Calculated properties

Compound & Space group & Case & measured & Functional & Remark & Result \\
\hline
HfO2 & Pnma & - & - & DFT (PBEsol) & doubtful & hole mass (harmonic mean over directions) 2.961 m_e \\
Zr2S3Se & P3m1 & - & - & PBE+D3(BJ) & - & hole mass (harmonic mean over directions) 0.297 m_e; shear modulus (Hill average) 27.12 GPa; Young's modulus (Hill average) 65.90 GPa; elastic constant C11 129.8 GPa; elastic constant C12 25.92 GPa \\
rutile SnO2 & - & (001) in-plane biaxial strain of +1% & - & DFT (PBE) & - & hole mass (harmonic mean over directions) 1.490 m_e; energy relative to the unstrained cell 1.809 meV/atom; mean in-plane stress, positive in tension 2.539 GPa \\
monoclinic ordered Sn0.5Si0.5O2 & P2, monoclinic & uniaxial [010] strain of +1.5%, laterally clamped & - & DFT (PBEsol) & doubtful & hole mass (harmonic mean over directions) 5.046 m_e \\
rhombohedral ordered Hg0.5Mg0.5Se0.5Te0.5 & R3m, rhombohedral & - & - & WC & doubtful: the gap is so narrow that the bands may be inverted & hole mass (harmonic mean over directions) 0.072 m_e \\
orthorhombic ordered W0.25Mo0.75S2 & Pmm2, orthorhombic & (010) in-plane biaxial strain of +2% & - & rSCAN & - & hole mass (harmonic mean over directions) 0.661 m_e \\
orthorhombic W2MoO9 & Cmmm, orthorhombic & (001) in-plane biaxial strain of -1% & - & DFT (PBEsol) & doubtful: the gap is so narrow that the bands may be inverted & hole mass (harmonic mean over directions) 1.867 m_e \\
LaBiSc2O6 & P-3m1 & on the lattice of LaYSc2O6 & - & r2SCAN meta-GGA & - & hole mass (harmonic mean over directions) 1.490 m_e \\
rhombohedral TiGaCl6 & R3, rhombohedral & - & - & r²SCAN+rVV10 & - & hole mass (harmonic mean over directions) 3.818 m_e; largest spin moment on one atom 0.789 μB \\
trigonal ZrGeSi2O8 & P3m1, trigonal & constrained to the TiGeSi2O8 lattice & - & r²SCAN+rVV10 & - & hole mass (harmonic mean over directions) 2.092 m_e \\
orthorhombic K6Cl5I & Cmmm, orthorhombic & - & - & PBE+D3(BJ) & - & hole mass (harmonic mean over directions) 1.496 m_e \\
Mo4Se7S & - & sheet, +2% biaxial strain in its plane & - & PW91 & - & hole mass (harmonic mean over directions) 0.604 m_e \\
CuBiSeCl2 & Cmcm & - & - & rev-vdW-DF2 & doubtful & hole mass (harmonic mean over directions) 1.135 m_e \\
ScGe2SbTe5 & P3m1 & - & - & DFT-LDA & - & hole mass (harmonic mean over directions) 0.107 m_e \\
cubic GaN & - & - & GaN (wurtzite, P63mc): hole mass = 0.8 m_e (approximate) & DFT (PBEsol) & - & hole mass (harmonic mean over directions) 0.353 m_e \\
trigonal ordered In0.75Ga0.25Se0.5S0.5 & P3m1, trigonal & - & - & r2SCAN meta-GGA & - & hole mass (harmonic mean over directions) 0.296 m_e \\
Cd2SeSO8 & Amm2 & +1.6% biaxial strain in the (001) plane & - & DFT (PBE) & - & hole mass (harmonic mean over directions) 1.892 m_e; energy relative to the unstrained cell 2.197 meV/atom; mean in-plane stress, positive in tension 1.686 GPa \\
BaSrPt2O6 & P-6m2 & - & - & r2SCAN meta-GGA & - & hole mass (harmonic mean over directions) 1.892 m_e \\
GeSe & - & sheet & - & DFT (PBE) & - & hole mass (harmonic mean over directions) 0.212 m_e \\
monoclinic ordered W0.5Mo0.5S0.5Se1.5 & Cm, monoclinic & (100) in-plane biaxial strain of -1.6% & - & PBE+D3(BJ) & - & hole mass (harmonic mean over directions) 0.965 m_e; energy relative to the unstrained cell 7.681 meV/atom; mean in-plane stress, positive in tension -4.103 GPa \\
hexagonal SnC & P63mc, hexagonal & uniaxial [1-100] strain of +3%, laterally clamped & - & WC & - & hole mass (harmonic mean over directions) 0.164 m_e; energy relative to the unstrained cell 10.91 meV/atom; uniaxial stress, positive in tension 6.962 GPa \\
rhombohedral ordered In0.5Al0.5P0.5As0.5 & R3m, rhombohedral & (0001) in-plane biaxial strain of -1.5% & - & r2SCAN meta-GGA & - & hole mass (harmonic mean over directions) 0.215 m_e \\
monoclinic GeSiN2O & P21, monoclinic & (100) in-plane biaxial strain of -3% & - & DFT (PBE) & - & hole mass (harmonic mean over directions) 1.691 m_e; energy relative to the unstrained cell 17.11 meV/atom; mean in-plane stress, positive in tension -6.771 GPa \\
hexagonal ZrSiC2 & P63mc, hexagonal & - & - & AM05 & - & hole mass (harmonic mean over directions) 0.692 m_e \\
Pb2HfTiO6 & Imm2 & - & - & mBJ & - & hole mass (harmonic mean over directions) 0.603 m_e \\
orthorhombic ordered Sn0.5Ge0.5Se & Pmc21, orthorhombic & uniaxially strained by -2% along [100] & - & DFT (PBE) & - & hole mass (harmonic mean over directions) 0.352 m_e \\
trigonal La5YO9 & P3m1, trigonal & - & - & DFT (PBE) & doubtful & hole mass (harmonic mean over directions) 4.517 m_e \\
tetragonal CaPbAl4S8 & P422, tetragonal & - & - & DFT (PBE) & - & hole mass (harmonic mean over directions) 1.348 m_e \\
rhombohedral ordered AlP0.5Sb0.5 & R3m, rhombohedral & uniaxial [0001] strain of -3%, laterally clamped & - & GLLB-SC & - & hole mass (harmonic mean over directions) 0.259 m_e \\
NaCO2 & P21/c & +1% uniaxial strain along [010], other dimensions held & - & WC & doubtful & hole mass (harmonic mean over directions) 5.715 m_e \\
tetragonal VOCl3 & P42/mnm, tetragonal & under 1.5 GPa pressure & - & r²SCAN+D3(BJ) & doubtful & hole mass (harmonic mean over directions) 1.240 m_e \\
tetragonal Lu2ScAlO6 & I4/m, tetragonal & under 8 GPa pressure & - & DFT (PBEsol) & doubtful & hole mass (harmonic mean over directions) 1.304 m_e \\